Simulation summary

ordered In$_{0.5}$Al$_{0.5}$N (P3m1), no spin by r²SCAN+rVV10 => calculated density 5.49 g/cm3, atomization energy per atom 4.78 eV/atom
Ti$_2$S$_3$ (titanium(III) sulfide) (Pbcn), no spin by r²SCAN+rVV10 => calculated density 3.62 g/cm3, atomization energy per atom 5.32 eV/atom, DOS at the Fermi level 0.154 per eV per atom; vs measured: Ti2S3 (hexagonal): density 3.56 g/cm³